Simulation summary

With DFT-PBE, we obtain for InGa₂AlAs₂P₂ (space group Pm) (3 + 3 superlattice) an orientationally averaged effective hole mass (harmonic average) of 0.178 m0.

Calculations on ScInN₂ (scandium indium nitride) (space group P3m1) (3 + 3 superlattice) with DFT-PBEsol yield an orientationally averaged effective hole mass (harmonic average) of 0.535 m0.